First-principles data

Formula  System  Method  Ionization potential [eV]
CoBrCl  sheet, +1.5% biaxial strain in its plane  PBEsol  5.91
SnSb2Te4  sheet, +1% biaxial strain in its plane  rSCAN  5.05